r²SCAN+rVV10 predicts that Ca5In2Bi6 (Pbam) (elements: Bi and In) has an energy of the cheapest swap of Bi and In of 1.16 eV.